DFT results

Task: estimate the optB86b-vdW result for CuPTl$_{2}$ [No. 160].
Answer: net magnetic moment 0.0 μB/atom

Q: What does r²SCAN+rVV10 give for AgInTe$_{4}$Zn$_{2}$ [No. 82]?
A: The net magnetic moment is 0.0 μB/atom.

Task: estimate the r2SCAN result for AgCuHgS$_{4}$Sn [No. 82].
Answer: net magnetic moment 0.0 μB/atom

Task: estimate the r²SCAN+U result for CuGa2O4 [I41/amd].
Answer: net magnetic moment 0.0 μB/atom

Task: estimate the r2SCAN result for GaPr$_{3}$Se$_{2}$ [No. 12] (remark: 4f moments left out).
Answer: net magnetic moment 0.0 μB/atom

Task: estimate the r²SCAN+U result for AgF$_{6}$U [No. 132] (remark: the magnetic order is undecided).
Answer: net magnetic moment 0.0 μB/atom

Q: What does r2SCAN give for GaRh$_{3}$Sr$_{2}$ [No. 166]?
A: The net magnetic moment is 0.0 μB/atom.

Q: What does rev-vdW-DF2 give for AuBiNa$_{2}$ [No. 63]?
A: The net magnetic moment is 0.0 μB/atom.